DFT results

## Si(100)-(2×1), with one H on each dimer atom, band of the symmetric C-H stretch of CH2 bonded to two C (mixed with the symmetric C-H stretch of CH2 bonded to C and Si; one mode per cell) at the reacting site after the step Si-H* + Si(nPr)(OMe)3 → Si-Si(nPr)(OMe)2* + MeOH, 1.2 nm² cell
r²SCAN+rVV10 results
remark: the product may have lower forms
harmonic wavenumber: 2983 cm-1
anharmonic wavenumber (Morse estimate): 2852 cm-1
harmonic wavenumber with D in place of H: 2172 cm-1

## low quartz (silica), Sn-H pair (Sn_Si–Hᵢ), charge -1, C1 symmetry, local vibrational mode: the highest of 2, mainly a stretch of O-H
PBEsol at r²SCAN's lattice results
remark: rough, as the stretch pulls hard on its neighbours
harmonic wavenumber (72-site cell, one k-point): 2862 cm-1